{"compound": "ordered Hf0.75Zr0.25O2", "space_group": "P1", "system": "+1.5% (001) biaxial strain", "method": "PBEsol", "volume per atom [A^3/atom]": 11}